crystal	system	method	remark	result
V_O near the SiO₂/Si(110) interface	2.4 Å deep in the a-SiO₂ layer measured from interface 1, bonded to 2 Si	HISS	one site in one model; one charge is only metastable; the same calculation in HSE06 missed its lab check	transition level above valence band of Si (+1/0) -2.10 eV
O vacancy near the interface of HfO₂ on SiO₂ on Si(110)	0.8 Å deep in a-SiO₂ from interface 1 with the top (110) surface of Si, 2-fold Si-coordinated site	HSE06	one site in one model; this method missed its lab check	transition level above valence band of Si (+1/0) 0.11 eV; transition level below conduction band of Si (+1/0) 1.01 eV; transition level above valence band of amorphous SiO2 (+1/0) 3.68 eV; transition level below conduction band of amorphous SiO2 (+1/0) 3.80 eV; transition level above valence band of amorphous HfO2 (+1/0) 2.96 eV; transition level below conduction band of amorphous HfO2 (+1/0) 2.59 eV
interstitial H near the HfO₂/Si(001) interface	0.1 Å into the amorphous HfO2 from interface 2, the lower (001) face of Si against HfO2, bonded to 1 O at charge +1, bonded to 1 H at charge -1	HSE06	one site in one model; a metastable level; its rebonding leaves an atom further out short of a bond; the defect moves or rebonds away from this site; its depth differs with its charge; this method missed its lab check	transition level above valence band of Si (0/-1) 0.46 eV; transition level below conduction band of Si (0/-1) 0.67 eV; transition level above valence band of amorphous HfO2 (0/-1) 3.32 eV; transition level below conduction band of amorphous HfO2 (0/-1) 2.23 eV